perovskite modification of SrTiO3, (001) film clamped to the lattice of SrRuO3, space group Cc, pseudocubic axes a ≤ b by DFT (PBEsol) (remark: the same calculation in r2SCAN+rVV10 missed its lab check; functionals disagree on how polar it is; the cell is polar, so this may be a frozen ferroelectric's response; its symmetry isn't settled; r2SCAN+rVV10 missed a lab check of how strain shifts anatase's soft mode; omits the quantum motion that keeps real SrTiO3 non-polar) → soft TO mode frequency for E ∥ a 20 cm^-1, soft-mode frequency along the b axis 20 cm^-1, wavenumber of the soft transverse optical phonon polarised along c 94 cm^-1, soft-mode fraction of the ionic dielectric constant along a 0.48, Δε_soft/ε_ion along b 0.51, soft-mode share of the c-axis lattice permittivity 0.90
bare Co(0001) surface, reaction [C2H3O2]* + MoCl5 → Cl* + [C2H3O2]MoCl4* at a full inhibitor layer of acetic acid (bound by AcOH → C2H3O2* + ½ H2; 6.8 per nm²), simulation cell cross-section 1.47 nm² by rev-vdW-DF2//r2SCAN+rVV10 (remark: not checked against measurements; an unconfirmed saddle; the adsorbed precursor is ionized, so this holds only at about one per cell) → transition-state energy relative to the adsorbed state 1.89 eV
Pd at the Σ5 (210)/[001] symmetric tilt GB in body-centred cubic Mo, Mo-site substitution, d = 1.0 Å from the GB plane, GB area per solute 0.89 nm² by DFT (r2SCAN) (remark: this method missed its lab check) → solute binding energy relative to a substitutional site in bulk Mo, negative if bound -0.96 eV
perovskite-phase BaTiO3 with 1 nitrogen and 1 fluorine co-substituted for oxygen in every 8 formula units, most stable of the configurations tested, unstressed, monoclinic Cm by DD-PBE0 on r2SCAN+rVV10 geometries (remark: not checked against measurements) → calculated VBM–CBM gap 3.4 eV
wurtzite Ga0.75Sc0.25N with 16.7% Gd on the cation sublattice, cell and ions relaxed to zero stress, single Ga28Sc12Gd8N48 SQS cell by DFT (r2SCAN) (remark: not checked against measurements) → electromechanical coupling factor kt² 13.0 %
the reaction Ti(N(CH3)2)2(NH2)Cl* → Ti(N(CH3)2)2(HCl)(NH)* on N/Ti-terminated TiN(100) by RPBE//rev-vdW-DF2 (remark: the top lies below the separated reactants or products) → forward barrier Ea,fwd, referenced to the adsorbed reactant 2.12 eV
structural model 2 of SiO2 on (001)-oriented Si, mean line of the regular Si atoms inside the amorphous SiO2 in a stack by PBEsol ΔSCF on HSE06 geometries (remark: one small model of the interface; the frozen core made Si's shifts 12% too large in test molecules; includes this model's interface dipole) → Si 2p BE shift (reference: mean Si⁰ peak position inside the Si layer) 3.80 eV
magnesium-doped HfO2 in the polar Pca2_1 phase, Mg on 3.12% of cation sites with compensating V_O on 1.56% of O sites, mechanically free, single SQS configuration Hf31MgO63, uniform polarization flip, spacer layers turn polar and polar layers turn into spacers by r2SCAN+rVV10 (remark: not checked against measurements) → energy difference between the reversed and initial states at fixed dopant positions 17.5 meV per formula unit, spontaneous polarization Ps (half the switched charge along c) 51.0 μC cm⁻²
a free-standing (111) film of 8 cation layers cut from cubic P-43m HfO2, bare, held to its symmetry by r2SCAN+rVV10 (remark: not checked against measurements; keeps its phase only while its symmetry is held) → separation of cation layers 7 and 8 (layer 1 at the face with the higher vacuum level) 2.871 Å
amorphous InGaZnO4 quenched at 270 K/ps, non-defective cell, melt-quench realization 5 by r2SCAN ΔSCF (remark: such values missed their lab check; a learned potential made the glass) → shift in the average binding-energy separation (O 1s minus In 3d) with respect to crystalline In2O3 0.07 eV, change in the average O 1s − Ga 2p binding energy difference relative to crystalline β-Ga2O3 -0.35 eV, shift in the average binding-energy separation (O 1s minus Zn 2p) with respect to crystalline ZnO -0.31 eV
hydrogenated amorphous SiC with 42 atomic percent hydrogen (simulated as Si40C44H60), reaction Si-C + HF → Si-F + H-C of one molecule with one Si-C bond, for cleavage of one typical Si–C bond of length 1.89 Å, Si center bound to 4 C, departing C bound to 2 H and 2 Si, angles at C of 105°, 107° and 115° to the bond by r2SCAN+rVV10 (remark: not checked against measurements; the glass is a bond-switching model) → E(pre-reaction complex) − E(empty glass) − E(free molecule) -0.34 eV
complexation of aqueous [Ta(H3SiO4)(OH)4(H2O)] by H4SiO4 to form [Ta(H3SiO4)2(OH)3(H2O)] with loss of H2O, ligand, in any protonation state: silicate by LC-ωPBE-D3(BJ)/SMD//B3LYP-D4 with no outer waters (remark: not checked against measurements, and ωB97M-V/SMD's mean absolute error on binding constants is 8.1 log units) → logarithmic equilibrium constant log K at 25 °C 2.5
H-transfer step from adsorbed CH2NC to the Ru(0001) surface, CH2NC* → CHNC* + H* by RPBE//rev-vdW-DF2 (remark: not checked against measurements) → ΔrE for separately adsorbed species 0.12 eV
reaction AlF2I(a) → AlFI(a) + F(a) on Al-terminated γ-TiAl(110) by rev-vdW-DF2 → Al-F bond length in the transition state (breaking bond) 3.25 Å, magnitude of the imaginary frequency at the transition state in the rigid-slab approximation 116 cm^-1, net adsorbate charge at the transition state from Bader analysis -1.68 e, ΔZPE‡ (forward) -0.02 eV
β-gallium sesquioxide, (N_O + Li_Ga) complex, most stable configuration of each charge state by hybrid DFT (HSE06) (remark: not checked against measurements) → lowest diagonal component of the elastic dipole tensor in its principal axes, for charge state +3 and a Fermi level at the valence band edge (positive if it swells the crystal) 6.6 eV, middle of the three eigenvalues of the elastic dipole P, charge state q = +3, Fermi level pinned at the VBM, P > 0 for expansion 8.6 eV, elastic dipole tensor, max. principal value (q = +3, EF at VBM, > 0 for expansion) 13.8 eV
gas-phase reaction ZnMe(NHEt) → ZnMe(NH2) + C2H4 by transition-state theory on ωB97M(2)//PBE0-D3(BJ) (remark: not checked against measurements) → log10 of the high-pressure-limit rate constant in s⁻¹ at 200 °C -16.6, log10 of the high-pressure-limit rate constant in s⁻¹ at 300 °C -11.3, log10 of the high-pressure-limit rate constant in s⁻¹ at 400 °C -7.6
a-InGaZnO (In:Ga:Zn = 5:1:6), Zn atom (bonded to 4 O; 3.99 Å from the defect) at an O vacancy holding one H (charge +1; as H on metal; the missing O was bonded to 4 In; nearest metals In at 1.9 Å, In at 2.3 Å, In at 2.3 Å, In at 2.4 Å and In at 3.8 Å) by DFT (r2SCAN) (remark: such values missed their lab check; a learned potential made the glass) → ⁶⁷Zn quadrupolar coupling constant C_Q -14.4 MHz, electric field gradient asymmetry parameter 0.62
HF* → F* + H* on the Si-terminated IrSi(011) surface (b < a < c setting) by rev-vdW-DF2 (remark: this method missed its lab check) → forward barrier Ea,fwd, referenced to the adsorbed reactant 0.15 eV, transition-state level on the energy profile, with the gas-phase reactant as zero -0.17 eV
sublimation 1/2 In2(CH2SiMe3)4(OSiMe3)2(s) → InC11H31OSi3(g) (CH2SiMe3 has SMILES C[Si](C)(C)[CH2-]), P-1 molecular crystal with 2 formula units in the primitive unit cell by r2SCAN-D4//rev-vdW-DF2 (remark: the same calculation in rev-vdW-DF2 missed its lab check on differences between like compounds) → static sublimation energy without vibrational contributions 171.7 kJ mol⁻¹, ΔH_subl at 298 K (est., static energy less 2RT) 166.7 kJ mol⁻¹
cleavage of fluorine from surface-bound CH3F, with CH3 and F both staying adsorbed, on Mo3Si(110) terminated by silicon by r2SCAN+rVV10//rev-vdW-DF2 (remark: the same calculation in rev-vdW-DF2 missed its lab check; a structure isn't fully relaxed) → forward barrier Ea,fwd, referenced to the adsorbed reactant 0.92 eV, transition-state level on the energy profile, with the gas-phase reactant as zero 0.53 eV
P42/nmc tetragonal modification of ZrO2, εxx = εyy = +3% referred to the polar phase's (011) plane, this phase's own lowest-energy orientation by r2SCAN+rVV10 (remark: not checked against measurements; the tetragonal cell is distorted, and is tetragonal only on average) → shortest pseudocubic lattice parameter 5.083 Å, intermediate pseudocubic lattice parameter 5.083 Å, long-axis lattice parameter of the pseudocubic cell 5.429 Å
Si(001)-(2×1):H, reaction GaCH3(g) + H* → GaH(CH3)* (insertion in a surface bond) at a surface Ge atom next to Si, slab area 2.36 nm² per cell by transition-state theory on HSE06-D3(BJ)//r2SCAN+rVV10 with a ωB97M-V cluster correction (remark: not checked against measurements) → log10 of the first-order rate constant in s⁻¹ for barrier crossing from the adsorbed state at 800 °C 6.7, log10 of the first-order rate constant in s⁻¹ for barrier crossing from the adsorbed state at 1000 °C 7.6
Rb2Au3 in Immm, r2SCAN structure, axes a < b < c by DFT (r2SCAN) → ballistic conductance per unit area across the (001) plane 0.101 ×10¹⁵ S/m², ballistic conductance per unit area across the (100) plane 0.256 ×10¹⁵ S/m², ballistic conductance per unit area across the (010) plane 0.266 ×10¹⁵ S/m², ballistic conductance per unit area across the (110) plane 0.306 ×10¹⁵ S/m², ballistic conductance per unit area across the (101) plane 0.247 ×10¹⁵ S/m², ballistic conductance per unit area across the (011) plane 0.250 ×10¹⁵ S/m²
In-Ga-O in the amorphous phase (In:Ga at. ratio 1:1), random atom, in the absence of defects by LAK ΔSCF on r2SCAN geometries (remark: not checked against measurements; a learned potential made the glass) → In 3d ⟨ΔEb⟩ over 8 sites (zero at the mean In binding energy of the film without defects) -0.08 eV, minimum ΔEB(In 3d) over 8 sites, referenced to the mean for In in the defect-free film -0.48 eV, In 3d core-level binding energy shift relative to the In average in the defect-free film (maximum over 8 sites) 0.55 eV, In 3d XPS BE shift variability between sites (1 SD, n = 8) 0.31 eV, ΔEB(In 3d) relative to the In average in the defect-free film (mean of the 3 sites coordinated to 5 O) -0.04 eV, ΔEB(In 3d) relative to the In average in the defect-free film (mean of the 4 sites coordinated to 6 O) -0.01 eV